Simulation summary

Compound  Symmetry  System  Theory  Remark  Result
oxygen at the coincidence-lattice interface of iridium (111) with the (0001) face of β-phase Si3N4  -  one impurity atom per 1.60 nm², near-coincidence match of 25:3 surface cells, in-plane rotation 30°, misfit accommodated by straining Si3N4 3.2% and 3.2%  RPBE  the same calculation in r2SCAN missed its lab check; an idealized interface, with no sites tried inside the Si3N4  Rice-Wang change in the work of separation per solute atom (negative if embrittling) (solute on the Ir fracture surface) -0.10 eV
amorphous InGaZnO4 (cooled at 270 K/ps)  -  O atom (bonded to 1 Ga and 3 Zn; 3.84 Å from the defect) at interstitial H (charge -1; as H on metal; nearest metals In at 1.8 Å, Zn at 2.0 Å, Zn at 2.5 Å, Ga at 3.2 Å and Zn at 3.2 Å)  r2SCAN  such values missed their lab check; a learned potential made the glass; usually not the lowest form at this charge; includes a lasting rearrangement of the glass  quadrupole coupling C_Q of ¹⁷O 2.38 MHz; field-gradient asymmetry η 0.47
gas-phase negative ion formation via e⁻ + GeF2Br → GeF2⁻ + Br  -  -  ωB97M-V//ωB97X-D3(BJ)  not checked against measurements  thermochemical threshold energy at 0 K 0.23 eV
In-Ga-Zn oxide (amorphous, 1:2:1 metal atomic ratio)  -  O atom (bonded to 3 Ga; 3.09 Å from the defect) at an O vacancy holding one H (charge +1; as H on metal; the missing O was bonded to 1 In, 2 Ga and 1 Zn; nearest metals Ga at 1.8 Å, In at 2.0 Å, Ga at 2.5 Å, Zn at 2.6 Å and Ga at 3.7 Å)  r2SCAN  such values missed their lab check; a learned potential made the glass  quadrupole coupling C_Q of ¹⁷O 5.40 MHz; field-gradient asymmetry η 0.71
a vacancy of Al at the 180° domain wall on (21-30) in wurtzite AlN  -  an IDB* with a kink every 2½ cells, whose step moves those kinks, charge -3, one defect per 82 Å² of wall  r2SCAN+rVV10  not checked against measurements  barrier for the same area of wall without the defect 1.025 eV
HfZrO4 (HZO)  P-1, #2  bismuth substituting for hafnium (BiHf), ordered alloy  r2SCAN with HSE06 band edges  a further charge may be stable; this method missed its lab check  highest stable charge 1 e; lowest stable charge -1 e
atomic F adsorbed on Ru(0001) precovered with 7.9 SiF per nm²  -  1.02 nm² cell  optB88-vdW//rev-vdW-DF2  the same calculation in rev-vdW-DF2 missed its lab check on clean surfaces; the layer has a lower arrangement that the search missed; the search may have missed a lower arrangement of the layer  adsorption energy (negative if bound) -4.09 eV; change in adsorption energy from the clean surface (positive if weaker) 0.17 eV
HfO2, orthorhombic Pbca, antipolar, V_O site fraction 4.69%, uncompensated  -  variable-cell relaxation to zero stress, Hf32O61 supercell  PBEsol  not checked against measurements  calculated band gap (counting any defect levels) 1.09 eV
the reaction 7 Al(CH3)3(g) + TiI4(g) → Al3Ti(s) + 4 AlI(g) + 21 CH3(g)  -  -  ωB97M-V with measured sublimation enthalpies and rev-vdW-DF2's formation energy of the solid  this method missed its lab check  reaction enthalpy at 298 K 40.46 eV
bare Mo(110) surface  -  isopropanol adsorbed, slab cell with a surface area of 1.12 nm²  optB88-vdW//r2SCAN+rVV10  not checked against measurements  molecular adsorption energy (negative if bound) -1.08 eV
MoSi2 (molybdenum disilicide)  I4/mmm, #139  self-supporting film (orientation (101), thickness 0.59 nm), 6 atomic layers, Si termination top and bottom, bulk-truncated d12(Si–Mo) = 0.99 Å, ordered Cl adatoms (7.4 nm⁻²) on the top face only  r2SCAN  -  relaxed interlayer spacing (layers 1 and 2 from the top) 0.746 Å; relaxed interlayer spacing (layers 2 and 3 from the top) 1.012 Å; relaxed interlayer spacing (layers 3 and 4 from the top) 0.968 Å
NiAl (nickel monoaluminide)  Pm-3m, #221  -  r2SCAN  -  Bader charge of Al (on the site beside 8 Ni and 6 Al) 1.86 e; Bader charge of Ni (on the site beside 8 Al and 6 Ni) -1.86 e
surface dissociation step NCCN(ad) → 2 CN(ad) on iridium(111)  -  -  RPBE//rev-vdW-DF2  -  activation barrier from the adsorbed reactant 1.03 eV
interstitial H near the interface of Si4O5N2 on Si(001)  -  5.5 Å into the Si from interface 1, bonded to 2 Si at charge +1, bonded to 1 Si at charge -1  r2SCAN  one site in one model; its depth differs with its charge; the same calculation in HSE06 missed its lab check  effective correlation energy U (charge 0) 0.02 eV
otherwise clean Si(001)-2×1, with one Sn atom as the first atom's partner in its dimer  -  reaction H* + H* → H2(g) (recombinative desorption) at neighbouring atoms of two dimers in one row (Si-H and Si-H), 2.36 nm² cell  rev-vdW-DF2//r2SCAN+rVV10  not checked against measurements  reaction energy (to the separated products) 1.63 eV; reaction energy (to the adsorbed products, before desorption) 1.55 eV; desorption energy of the gaseous product 0.08 eV
GeSi3  P-4m2, #115  selenium substituting for germanium (SeGe), ordered alloy  HSE06  a less sure level; a charge may not be stable; this method missed its lab check  transition level above valence band (+2/+1) 0.41 eV; transition level below conduction band (+2/+1) 0.51 eV